Simulation summary

Task: estimate the a collision-limit estimate on CCSD(T)//PBE0-D3(BJ) result for the gas-phase reaction BCl2Br → BCl2 + Br (remark: not checked against measurements).
Answer: log10 of an upper bound on the high-pressure rate constant in s⁻¹ (200 °C) -28.9, log10 of an upper bound on the high-pressure rate constant in s⁻¹ (300 °C) -20.9 and log10 of an upper bound on the high-pressure rate constant in s⁻¹ (400 °C) -15.4